{"compound": "SeTe7W4", "space_group": "Pm, No. 6", "system": "neutral Te antisite on the W site (Te_W) (site 2 of 4), 24-site supercell, all Δμ = 0 relative to the elemental phases", "method": "optB88-vdW", "remark": "doubtful: it includes the strain energy of another functional's geometry", "formation enthalpy [eV]": 3.21}